DFT results

HSbS₂ (C2/m), +2.4% biaxial strain in the (010) plane
functional: MACE-MPA-0+D3(BJ) (machine-learned potential)
lowest optical phonon at the zone centre (negative if imaginary): 47.02 cm⁻¹

RhPdZnAl (P4mm), +3% uniaxial strain along [110]
functional: HSE06
lowest optical phonon at the zone centre (negative if imaginary): 109.5 cm⁻¹

ZrRh₂ (Fd3̄m)
functional: MACE-MPA-0 (machine-learned potential)
lowest optical phonon at the zone centre (negative if imaginary): -57.70 cm⁻¹

ordered In₁.₅Al₀.₅S₃ (Cm), +1.2% shear strain between [100] and [010]
functional: rVV10
remark: doubtful: the cells may differ in a second way, such as a distortion that only some of them made, so their differences needn't come from the stated change
lowest optical phonon at the zone centre (negative if imaginary): 19.29 cm⁻¹

AlInO₂Cl₂ (Pmm2)
functional: rVV10
lowest optical phonon at the zone centre (negative if imaginary): 69.89 cm⁻¹

WIr₂Cu (I4/mmm)
functional: r2SCAN
lowest optical phonon at the zone centre (negative if imaginary): 129.1 cm⁻¹

Ba₃Mg₃AsN₂H₃ (R3)
functional: HISS
lowest optical phonon at the zone centre (negative if imaginary): 52.94 cm⁻¹

RePt₈ (I4/mmm)
functional: GFN1-xTB (tight binding)
lowest optical phonon at the zone centre (negative if imaginary): -55.53 cm⁻¹